At the r²SCAN+rVV10 level, Rb2K4Zn2O5 (P42/mnm) shows an energy of formation of -1.45 eV per atom.

According to r2SCAN, Be5Rh6Nb (Immm, orthorhombic) has an energy of formation of -0.64 eV per atom.

According to r2SCAN, GaZnMn (P63/mmc, hexagonal) has an energy of formation of -0.11 eV per atom.

According to r2SCAN, HgCuSe2 (I-42d, tetragonal) has an energy of formation of -0.20 eV per atom.